Simulation summary

c-Si, substitutional Sb atom neighboring interstitial Si, charge 0, spin 1/2, about Cs symmetry, nucleus: Si with 4 Si at 2.33 to 2.36 Å, 5.25 Å from the atom with the most spin, mean of 2 alike by r2SCAN on HSE06 geometries (remark: the isotropic part lacks core polarization) → isotropic ²⁹Si hyperfine coupling a -21.5 MHz, axial ²⁹Si hyperfine coupling b (A∥ = a + 2b) -1.59 MHz
beta-Si3N4, Mn on the Si site, charge -1, spin 2, about Cs symmetry, nucleus: Si with 4 N at 1.67 to 1.75 Å, 3.08 Å from the atom with the most spin, mean of 4 alike by PBEsol on HSE06 geometries (remark: the isotropic part lacks core polarization) → isotropic ²⁹Si hyperfine coupling a -6.19 MHz, axial ²⁹Si hyperfine coupling b (A∥ = a + 2b) -0.55 MHz
4H-SiC (P63mc), Co on the Si site, 4H polytype, charge -1, spin 2, on the hexagonal site of Si, about Cs symmetry, nucleus: Si with 4 C at 1.84 to 1.90 Å, 3.08 Å from the atom with the most spin by HSE06 (remark: the ground state is unsure; the isotropic part lacks core polarization) → isotropic ²⁹Si hyperfine coupling a -2.65 MHz, axial ²⁹Si hyperfine coupling b (A∥ = a + 2b) -0.68 MHz